Computed values

* ScAgSn (10-10) surface [#186], 3.9 Å thick: PBEsol work function φ 4.30 eV
* LaY2InO [#123], neutral oxygen vacancy, 30-atom simulation cell: TM DOS within ~0.4 eV of E_F 0.704 states/eV per atom
* BaRhB [#129]: r2SCAN DOS within ~0.2 eV of E_F 0.521 states/eV per atom
* Sc6OsTe2 [#189], phosphorus replacing tellurium, 1 out of 6: SG4 DOS within ~0.4 eV of E_F 0.903 states/eV per atom
* Zn2CdTe3 [Cmc21]: optB86b-vdW computed band gap 0.89 eV
* Cu5Sb [#12], bismuth replacing antimony, 1 out of 6: PBEsol DOS within ~0.4 eV of E_F 0.287 states/eV per atom
* Y3CuAl3Ge2 [#157], neutral yttrium vacancy, 27-atom simulation cell: HISS DOS within ~0.4 eV of E_F 0.329 states/eV per atom
* Al3GaNPAs2 [#8]: PET-MAD-S 1.6 (machine-learned potential) shear sound speed (polycrystalline) 3.781 km s⁻¹, elastic Debye temperature θ_D 472.6 K
* CuCo2As2O8 [#2]: HISS computed band gap 4.34 eV
* Nb5Fe [P4/mmm], Os substituting for Fe, 1 in 4: PBEsol+DMFT max. long-lived d moment (PM state) 0.685 μB, max. d-shell μ_inst 1.931 μB
* Hf2ZrTiN4 (010) surface [#12], 6.3 Å thick: r2SCAN DOS within ~0.2 eV of E_F 0.504 states/eV per atom
* HgZn4Te5 [#44]: PBEsol computed direct gap E_g,dir 0.670 eV
* TaSi2C3 [I-4m2], (100) surface, 7.9 Å film: PBEsol γ_surf 2.04 J/m²
* Bi2Si2O7 (110) surface [#12], 11.1 Å thick: SG4 (remark: doubtful: it includes the strain energy of another functional's geometry) γ_surf 0.60 J/m²
* LaYZnAl [F-43m], neutral Al-on-Y antisite, 32-atom cell: MVS DOS within ~0.4 eV of E_F 0.578 states/eV per atom
* Ca2Au2MgZn3Ga2 [#5]: r2SCAN bulk elastic modulus 49 GPa